First-principles data

Within MACE-MPA-0 (machine-learned potential), Rb$_2$K$_2$Ag$_2$AsP in P1 (P1 chemical order, 50% hetero-pairs) is found to have a ΔE$_f$ of -0.35 eV atom⁻¹.

Within LDA, Ga2AlN2P in Imm2 is found to have a ΔE$_f$ of -0.64 eV atom⁻¹.

FePtAs$_6$ in C2/m was studied in PET-OMat-S (machine-learned potential), where its ΔE$_f$ equals -0.30 eV atom⁻¹.

Ti$_3$MoZn$_2$ in Cmmm was studied in LDA (remark: doubtful: it includes the strain energy of another functional's geometry), where its ΔE$_f$ equals -0.21 eV atom⁻¹.

Within MS-PBEl, Rb$_4$HfO$_4$ in I$\bar{4}$2m (remark: doubtful: it includes the strain energy of another functional's geometry) is found to have a ΔE$_f$ of -1.93 eV atom⁻¹.

Within HSE06+D3(BJ), TiPt$_2$Se$_6$ in C2/m (remark: doubtful: it includes the strain energy of another functional's geometry) is found to have a ΔE$_f$ of -0.66 eV atom⁻¹.

Within TM, CoPt$_3$Al$_{12}$ in P4/mmm (remark: doubtful: it includes the strain energy of another functional's geometry) is found to have a ΔE$_f$ of -0.38 eV atom⁻¹.

alpha-Ga2O3 in R-3c was studied in MACE-MPA-0 (machine-learned potential), where its ΔE$_f$ equals -1.99 eV atom⁻¹. As measured, Ga2O3 (C2/m) has a formation enthalpy of -2.237 eV/atom.

MgCoPtIn in P4/mmm was studied in r²SCAN, where its ΔE$_f$ equals -0.27 eV atom⁻¹.

BaCoNi$_3$O$_8$ in R$\bar{3}$m was studied in HSE, where its ΔE$_f$ equals -1.29 eV atom⁻¹.

Within GGA-PBEsol, Nb$_2$B$_3$ in Cmcm is found to have a ΔE$_f$ of -0.84 eV atom⁻¹.

Within r²SCAN, Hg$_3$MgS$_4$ in Amm2 is found to have a ΔE$_f$ of -0.55 eV atom⁻¹.